Calculated properties

Q: What does PBEsol on r²SCAN geometries give for dissolved Ru in MoC (P-6m2) (rich limits set by the pure elements or spontaneous vacancies, ignoring other compounds) (remark: the same calculation in r2SCAN missed its lab check)?
A: The activation energy for Mo-vacancy-mediated diffusion at equilibrium under Mo-rich conditions, referenced to the most stable site is 9.50 eV and the activation energy for Mo-vacancy-mediated diffusion at equilibrium under C-rich conditions, referenced to the most stable site is 9.05 eV.